Crystal & Space group & Method & Result \\
\hline
Ca$_{3}$SSe$_{2}$ & #71 & PBEsol & directionally averaged hole effective mass (harmonic mean) 0.436 mₑ; G$_{Hill}$ 36.95 GPa; modulus of elasticity (Hill average) 90.54 GPa; Hill-averaged Poisson ratio 0.225; longitudinal acoustic velocity (polycrystalline average) 5.427 km s⁻¹ \\
Ca$_{6}$Bi$_{3}$IBr$_{2}$ & #12 & PBEsol & directionally averaged hole effective mass (harmonic mean) 0.309 mₑ; G$_{Hill}$ 13.61 GPa; modulus of elasticity (Hill average) 34.81 GPa; Hill-averaged Poisson ratio 0.279; longitudinal acoustic velocity (polycrystalline average) 3.009 km s⁻¹ \\
KZnHgAlS4 & C2 & PBEsol & directionally averaged hole effective mass (harmonic mean) 1.507 mₑ; highest zone-center phonon frequency of the computed cell 453.6 1/cm \\
BeZnS$_{2}$ & #156 & WC & directionally averaged hole effective mass (harmonic mean) 0.544 mₑ \\
Y$_{2}$AgAuS$_{4}$ & #6 & PBEsol & directionally averaged hole effective mass (harmonic mean) 0.460 mₑ; G$_{Hill}$ 11.48 GPa; modulus of elasticity (Hill average) 32.55 GPa; highest zone-center phonon frequency of the computed cell 328.7 1/cm; Hill-averaged Poisson ratio 0.418; longitudinal acoustic velocity (polycrystalline average) 3.814 km s⁻¹ \\
K3Lu3Se4S2 & C2/m & optB88-vdW & directionally averaged hole effective mass (harmonic mean) 0.432 mₑ \\
SrSc$_{2}$S$_{2}$Se$_{2}$ & #66 & MS2 & directionally averaged hole effective mass (harmonic mean) 1.480 mₑ \\
lithium indium oxide (LiInO$_{2}$) & #122 & r2SCAN+D3(BJ) & directionally averaged hole effective mass (harmonic mean) 0.915 mₑ; highest zone-center phonon frequency of the computed cell 618.4 1/cm \\